First-principles data

crystal & space group & method & result \\
\hline
monoclinic Au$_2$Ca$_6$NS & P2$_1$/c, No. 14 & r2SCAN+rVV10 & gold 5d occupation number per atom 9.9; occupied Au 5d band centre relative to E$_F$ -4.57 eV; nitrogen 2p occupation number per atom 4.9; occupied N 2p band centre relative to E$_F$ -2.40 eV; sulfur 3p occupation number per atom 5.4; occupied S 3p band centre relative to E$_F$ -4.02 eV \\
Y3CmZr4O14 & R-3m & r2SCAN shifted to the HSE06 gap & direct-transition absorption onset at α = 1 × 10⁴ cm⁻¹ 4.79 eV; theoretical E$_{onset}$ − E$_g$ 0.84 eV; direct-transition absorption onset at α = 10 × 10⁴ cm⁻¹ 6.35 eV; coefficient of direct absorption for 589 nm light 0.00 per μm; ideal PCE at 0.5 μm absorber thickness (direct transitions only) 0.0 % \\